{"formula": "unsupported w-AlN(0001) film (P6_3mc, 6 cation layers)", "case": "(2×2) surface cell, NH2⁻ on the positive face and H⁺ on the negative face, 1 of each added per 33 Å²", "xc": "r2SCAN+rVV10", "remark": "not checked against measurements; without spin, though a triplet is lower in r2SCAN+rVV10; it may have no barrier to the lower form; only metastable", "mean M–(μ_4-N) bond distance on the face with positive bound charge [Å]": 1.90, "⟨q_Bader⟩ of N_4c at the positive polar surface [e]": -2.44, "average bond length of NH2 coordinated to 2 cations on the positively polarized surface [Å]": 2.04, "Bader charge averaged over NH2 species bonded to 2 cations at the surface with positive bound charge [e]": -0.91}